Simulation summary

Task: estimate the DFT-r2SCAN result for Bi10Te3 (R-3m).
Answer: Young's modulus (Y) 38 GPa

Task: estimate the r²SCAN+rVV10 result for Ba2ZnS3 (Pnma).
Answer: Young's modulus (Y) 71 GPa

Task: estimate the DFT-r2SCAN result for AgCuCdSnSe4 (I-4).
Answer: Young's modulus (Y) 45 GPa